Simulation summary

hexagonal C6 Ge1 Li2 Zn1 (#187) | r²SCAN | ΔH$_{f}$: -0.1 eV/atom
InAl2Te3 (C2/m) | HSE06+D3 | ΔH$_{f}$: -0.4 eV/atom
monoclinic Al7 Ga4 Sc3 (#12) | r²SCAN | ΔH$_{f}$: -0.4 eV/atom
tetragonal Hf5 Pd16 Sc1 Si7 (#123) | r²SCAN | ΔH$_{f}$: -0.8 eV/atom
Nb3Mo7 (C2/m) | r²SCAN | ΔH$_{f}$: -0.1 eV/atom
monoclinic Ir2 P1 Ru2 Si3 (#14) | r²SCAN | ΔH$_{f}$: -0.7 eV/atom
orthorhombic SrRuO$_{3}$ (monostrontium ruthenate) (#62) | r²SCAN | ΔH$_{f}$: -2.0 eV/atom
orthorhombic Co4 Ge1 Mn4 Ni4 Si3 (#65) | r²SCAN | ΔH$_{f}$: -0.4 eV/atom
triclinic Ca1 Cu15 Ga15 Te32 Zn1 (#1) | r²SCAN | ΔH$_{f}$: -0.4 eV/atom
monoclinic Hg1 Pt4 Te3 (#6) | r²SCAN | ΔH$_{f}$: -0.2 eV/atom
orthorhombic Ba2 C1 F12 K1 Li1 O3 Th4 (#65) | r2SCAN+rVV10 | ΔH$_{f}$: -3.9 eV/atom
CsCuZrS3 (Cmcm) | r²SCAN | ΔH$_{f}$: -1.5 eV/atom